DFT results

We ran r²SCAN+D3(BJ)-ATM+SOC on the (001) surface plane of KGaH2 in Cmcm (film thickness 9.0 Å) and found that its ionization potential is 3.00 eV.